DFT results

r²SCAN+rVV10 predicts that a (100)-oriented tetragonal K₈Mg₇InOF₂₃ surface [P4mm, no. 99] (different surface termination) has a surface formation energy of 0.7 J m-2.